Calculations on RuCoNiGe6 (P3m1, trigonal) with DFT-PBE yield a lattice constant a of 4.069 Å, a cell parameter along the c axis of 10.13 Å, a ρ_calc of 7.483 g/cm³, an average distance from each atom to its closest neighbor of 2.469 Å and a minimum atomic pair distance r_min of 2.412 Å.

Calculations on the (010) surface of SnS (Pnma) (6.0 Å film) with DFT-PBEsol yield an EA of 4.27 eV. As measured, SnS (Pnma) has an electron affinity of 3.65 eV (single crystal, 300 K, XPS and IPES).

Calculations on Sc2Ge4TaNbO16 (C2, monoclinic) with DFT-PBE (remark: doubtful) yield a harmonic average of the effective mass of holes over crystal directions of 2.844 m_0.

With DFT-PBEsol, we obtain for a Ni2GaSb(100) slab (Pmn21, orthorhombic) (7.3-Å-thick slab) a work function φ of 4.59 eV.